{"compound": "La₄Sb₃O₄", "space_group": "Amm2", "method": "r²SCAN", "occupation n_5p per Sb atom": 3.6, "centroid of the occupied Sb 5p PDOS (E_F = 0) [eV]": -2.09, "occupation n_2p per O atom": 4.7, "centroid of the occupied O 2p PDOS (E_F = 0) [eV]": -4.03}
{"compound": "BaSr₄Al₅Sn", "space_group": "P6̄m2", "method": "r²SCAN", "occupation n_5p per Sn atom": 4.1, "centroid of the occupied Sn 5p PDOS (E_F = 0) [eV]": -1.07}
{"compound": "La₅RhZn₂", "space_group": "Pbam", "method": "r²SCAN", "occupation n_3d per Zn atom": 9.9, "centroid of the occupied Zn 3d PDOS (E_F = 0) [eV]": -7.05}
{"compound": "La₆Si₁₁", "space_group": "P2₁/c", "method": "r²SCAN", "occupation n_5d per La atom": 2.3, "centroid of the occupied La 5d PDOS (E_F = 0) [eV]": -2.62, "occupation n_4f per La atom": 0.2, "centroid of the occupied La 4f PDOS (E_F = 0) [eV]": -1.76, "occupation n_3p per Si atom": 2.8, "centroid of the occupied Si 3p PDOS (E_F = 0) [eV]": -3.49}
{"compound": "CsMnSe₂", "space_group": "C2/c", "method": "r²SCAN+rVV10", "occupation n_5p per Cs atom": 6.0, "occupied Cs 5p band centre relative to the VBM [eV]": -8.33, "occupation n_3d per Mn atom": 5.4, "occupied Mn 3d band centre relative to the VBM [eV]": -2.67, "occupation n_4p per Se atom": 4.8, "occupied Se 4p band centre relative to the VBM [eV]": -2.15}
{"compound": "C₁₀H₈N₄O₁₄SYb₂", "space_group": "C2/c", "method": "r²SCAN+rVV10", "occupation n_3p per S atom": 1.2, "occupied S 3p band centre relative to the VBM [eV]": -6.50}
{"compound": "RbVOF3", "space_group": "Pbam", "method": "r²SCAN+U", "occupation n_4p per Rb atom": 6.0, "occupied Rb 4p band centre relative to the VBM [eV]": -9.43, "occupation n_3d per V atom": 2.9, "occupied V 3d band centre relative to the VBM [eV]": -3.24, "occupation n_2p per O atom": 4.6, "occupied O 2p band centre relative to the VBM [eV]": -3.06}
{"compound": "CaMgAg2", "space_group": "R-3m", "method": "r²SCAN", "occupation n_4d per Ag atom": 9.9, "centroid of the occupied Ag 4d PDOS (E_F = 0) [eV]": -5.17}